Computed values

[r2SCAN+rVV10] AsCuGa2Te2 (space group I-4m2): density = 5.81 g/cm³, ΔE vs. competing phases = 17 meV/atom, cohesive energy (E_coh) = 3.37 eV/atom
[r2SCAN+rVV10] As8In7S32Ti (space group I-4): density = 3.39 g/cm³, ΔE vs. competing phases = 113 meV/atom, cohesive energy (E_coh) = 3.39 eV/atom
[r²SCAN] BaTiTeO6 (space group P-31c): density = 4.99 g/cm³, ΔE vs. competing phases = -47 meV/atom, cohesive energy (E_coh) = 5.34 eV/atom
[r2SCAN+rVV10] CuGa3Zr2 (space group Cm): density = 7.57 g/cm³, ΔE vs. competing phases = -7 meV/atom, cohesive energy (E_coh) = 4.81 eV/atom, DOS at the Fermi level = 0.33 per eV per atom
[r2SCAN+rVV10] GaO4ScZn (space group R3m): density = 5.18 g/cm³, ΔE vs. competing phases = 38 meV/atom, cohesive energy (E_coh) = 5.54 eV/atom
[r2SCAN+rVV10] La5PSe4 (space group R-3m): density = 6.17 g/cm³, ΔE vs. competing phases = 12 meV/atom, cohesive energy (E_coh) = 5.75 eV/atom, DOS at the Fermi level = 0.58 per eV per atom
[r2SCAN+rVV10] wurtzite-stannite CZTS: density = 4.66 g/cm³, ΔE vs. competing phases = 12 meV/atom, cohesive energy (E_coh) = 3.78 eV/atom; vs measured: Cu2ZnSnS4 (tetragonal): density 4.55 g/cm³ (calculated from X-ray cell)
[r2SCAN+rVV10] clausthalite (lead selenide): density = 8.21 g/cm³, ΔE vs. competing phases = -358 meV/atom, cohesive energy (E_coh) = 3.57 eV/atom; vs measured: density 8.269 g/cm³ (clausthalite, X-ray), cohesive energy 523 kJ/mol, or 2.71 eV per atom (heats of formation)
[r2SCAN+rVV10] In2Te6Zn3 (space group R3): density = 5.71 g/cm³, ΔE vs. competing phases = 19 meV/atom, cohesive energy (E_coh) = 2.78 eV/atom
[r²SCAN] BaMg3O4 (space group Pm-3m): density = 4.19 g/cm³, ΔE vs. competing phases = 712 meV/atom, cohesive energy (E_coh) = 4.52 eV/atom
[r2SCAN+rVV10] Fe3Zr (space group P6_3/mmc): density = 7.59 g/cm³, ΔE vs. competing phases = 25 meV/atom, cohesive energy (E_coh) = 5.32 eV/atom, DOS at the Fermi level = 0.48 per eV per atom
[r²SCAN] Ba3O5Sn (space group I4/mcm): density = 6.11 g/cm³, ΔE vs. competing phases = 111 meV/atom, cohesive energy (E_coh) = 5.15 eV/atom
[rev-vdW-DF2] YCl (yttrium monochloride) (space group R-3m): density = 3.75 g/cm³, DOS at the Fermi level = 0.87 per eV per atom
[r2SCAN+rVV10] LaPdSr (space group Cmcm): density = 5.34 g/cm³, ΔE vs. competing phases = 44 meV/atom, cohesive energy (E_coh) = 4.04 eV/atom, DOS at the Fermi level = 0.91 per eV per atom
[r2SCAN+rVV10] Td-niobium iridium tetratelluride: density = 8.28 g/cm³, ΔE vs. competing phases = -25 meV/atom, cohesive energy (E_coh) = 4.53 eV/atom, DOS at the Fermi level = 0.17 per eV per atom
[r²SCAN] Hf5Sn4 (space group P63/mcm): density = 11.69 g/cm³, ΔE vs. competing phases = -31 meV/atom, cohesive energy (E_coh) = 5.42 eV/atom, DOS at the Fermi level = 0.41 per eV per atom
[r2SCAN+rVV10] defect chalcopyrite mercury gallium selenide: density = 6.08 g/cm³, ΔE vs. competing phases = -28 meV/atom, cohesive energy (E_coh) = 3.10 eV/atom; vs measured: density 6.1 g/cm³ (direct experimental density, not x-ray)
[r2SCAN+rVV10] PbHfO3 (lead hafnate) (space group R-3): density = 8.79 g/cm³, ΔE vs. competing phases = 76 meV/atom, cohesive energy (E_coh) = 6.42 eV/atom
[LDA] NiPt2Sn (space group I4/mmm): density = 16.13 g/cm³, ΔE vs. competing phases = 42 meV/atom, DOS at the Fermi level = 0.51 per eV per atom
[r²SCAN] AlNiTb (space group P-62m): density = 7.53 g/cm³, ΔE vs. competing phases = 6 meV/atom, DOS at the Fermi level = 0.73 per eV per atom
[GGA-PBEsol] YMgNi2Ge2 (space group P-3m1): density = 6.51 g/cm³, DOS at the Fermi level = 0.53 per eV per atom
[r²SCAN] PbCl2-type calcium fluoride: density = 3.52 g/cm³, ΔE vs. competing phases = 35 meV/atom, cohesive energy (E_coh) = 5.49 eV/atom; vs measured: CaF2 (Fm-3m): density 3.18 g/cm³ (natural), cohesive energy 370 kcal/mol (total bonding energy per mole of formula units)
[r2SCAN+rVV10] Sc10Se19 (space group P4_2/n): density = 5.47 g/cm³, ΔE vs. competing phases = 128 meV/atom, cohesive energy (E_coh) = 4.80 eV/atom
[r²SCAN] Th2NiP2 (space group P63/mmc): density = 9.30 g/cm³, ΔE vs. competing phases = -12 meV/atom, cohesive energy (E_coh) = 6.15 eV/atom, DOS at the Fermi level = 0.26 per eV per atom
[r²SCAN] Fe3Ga2Ge4 (space group Cm), no spin: density = 8.13 g/cm³, cohesive energy (E_coh) = 3.75 eV/atom, DOS at the Fermi level = 0.534 per eV per atom
[r2SCAN+rVV10] NbOBr3 (niobium oxytribromide) (space group P-42_1m): density = 4.45 g/cm³, ΔE vs. competing phases = -14 meV/atom, cohesive energy (E_coh) = 4.38 eV/atom
[r²SCAN] Bi2CrTi4 (space group I4/mcm): density = 7.77 g/cm³, ΔE vs. competing phases = -12 meV/atom, cohesive energy (E_coh) = 4.05 eV/atom, DOS at the Fermi level = 0.25 per eV per atom
[r²SCAN] Ca4FeO6 (space group R-3c): density = 3.82 g/cm³, cohesive energy (E_coh) = 5.46 eV/atom
[r²SCAN] CeIrNSi (space group P4/nmm): density = 9.66 g/cm³, ΔE vs. competing phases = -71 meV/atom, cohesive energy (E_coh) = 6.53 eV/atom, DOS at the Fermi level = 0.36 per eV per atom
[r²SCAN] GeMoZr (space group Pnma): density = 8.23 g/cm³, ΔE vs. competing phases = -31 meV/atom, cohesive energy (E_coh) = 5.72 eV/atom, DOS at the Fermi level = 0.40 per eV per atom
[r²SCAN] Y2RuIn (space group Fm-3m): density = 7.15 g/cm³, ΔE vs. competing phases = 118 meV/atom, cohesive energy (E_coh) = 4.64 eV/atom, DOS at the Fermi level = 0.52 per eV per atom
[r2SCAN+rVV10] GeSnTh (space group Cmcm): density = 9.19 g/cm³, ΔE vs. competing phases = -30 meV/atom, cohesive energy (E_coh) = 5.31 eV/atom, DOS at the Fermi level = 0.32 per eV per atom